Computed values

[DSH] C4H5N3O2 (P1, triclinic), -1.5% uniaxial strain along [100]: calculated smallest direct gap = 5.150 eV
[r²SCAN] Sn3AuBa (I4mm, tetragonal), -1% biaxial strain in the (001) plane: density of states within about 0.2 eV of the Fermi level = 0.221 states/eV per atom, energy relative to the unstrained cell = 1.484 meV/atom, mean in-plane stress, positive in tension = -0.835 GPa
[SevenNet-l3i5 (machine-learned potential)] Ca3BaS4 (P4/mmm, tetragonal): energy of formation = -2.06 eV/atom
[PET-OMAD-S (machine-learned potential)] Pt2Mo-type Ni2V (Immm, orthorhombic), +3.6% biaxial strain in the (001) plane, other dimensions held: energy relative to the unstrained cell = 41.07 meV/atom, mean in-plane stress, positive in tension = 15.24 GPa